Fe2Co3Zn (P-3m1) by MACE-MPA-0 (machine-learned potential) → elastic constant C44 75.93 GPa, Poisson's ratio (Hill average) 0.308, longitudinal speed of sound in a polycrystal 6.135 km/s, transverse speed of sound in a polycrystal 3.229 km/s, elastic Debye temperature 472.4 K
Ba8Cu3Au3Zn2 (P1) by r²SCAN → volume 34.0 Å³ per atom
MgZn3STe3 (Amm2), uniaxially strained by -1% along [100] by GW (G0W0@PBE) → calculated smallest direct gap 1.326 eV
Mn4PAs3 (Pm), +2.4% uniaxial strain along [001] by GGA-PBEsol → longest distance from P to its first shell of neighbours 2.497 Å, mean transverse strain -0.742 %
Pd7Al (I4/mmm), +1.6% biaxial strain in the (001) plane, other dimensions held by GFN1-xTB (tight binding) → energy relative to the unstrained cell 7.379 meV/atom, mean in-plane stress, positive in tension 4.201 GPa
Si2GeC3 (Cm), biaxially strained by +1.6% in the (100) plane by GFN1-xTB (tight binding) → calculated band gap 2.46 eV
KRb2Ag3BiSb (R3m) by HSE → calculated smallest direct gap 1.840 eV, hole mass (harmonic mean over directions) 0.715 m_e
ZnSiSb2 (Pna21) by r²SCAN → hole mass (harmonic mean over directions) 0.142 m_e
Hf4AlC3 (P6_3/mmc), biaxially strained by -0.5% in the (11-20) plane by r²SCAN → density of states within about 0.4 eV of the Fermi level 0.206 states/eV per atom, energy relative to the unstrained cell 0.946 meV/atom, mean in-plane stress, positive in tension -2.088 GPa
IrCoZn2 (P4/mmm) by PBEsol+DMFT → largest lasting moment of a d shell in the paramagnet 0.837 μB, largest instantaneous moment of a d shell 1.510 μB, mass enhancement of the quasiparticles 2.397
CeCuPb (P6_3/mmc) by PBEsol+SOC → density of states within about 0.2 eV of the Fermi level 2.826 states/eV per atom, largest spin moment on one atom 0.729 μB, largest orbital moment on one atom, in size 0.581 μB
BaCrV2O8 (P-3m1) by GGA-PBEsol → reflectance at 589 nm 17.10 %, refractive index at 589 nm 2.371, extinction coefficient at 589 nm 0.276, refractive index at 193 nm 1.872, extinction coefficient at 193 nm 0.951
Nb2VCr (P4/mmm), in the unit cell of Nb2VMo by MACE-MPA-0 (machine-learned potential) → bulk modulus 128 GPa
Y3Ni3Mg2N2 (R-3m) by HSE → density of states within about 0.4 eV of the Fermi level 0.334 states/eV per atom
TaRuCoGa (F-43m), biaxially strained by +2% in the (111) plane by LDA (VWN) → net magnetic moment 0.19 μB per atom
Cd4Cu2S5O (C2/m), at 7.5 GPa by PBEsol+DMFT → largest lasting moment of a d shell in the paramagnet 0.024 μB, largest instantaneous moment of a d shell 0.544 μB, mass enhancement of the quasiparticles 1.024